At the r2SCAN+rVV10 level, a surface Si atom (bonded to 3 O, and to Si of the adsorbate; 3.4 Å below the adsorbate-free surface's top heavy atom) beside reacted SiH2 (inserted into a surface Si-O bond) on OH-terminated amorphous SiO$_2$ (4.1 OH nm⁻²) (adsorption density 0.69 nm⁻²) (remark: one small patch, and a learned potential made the glass; the surface is metastable, as it has a lower form; other products may be lower) shows a min. Si-O bond distance of 1.62 angstrom, a distance from Si to its farthest bonded O neighbor of 1.64 angstrom and a Si–Si bond distance to the adsorbed species of 2.36 angstrom.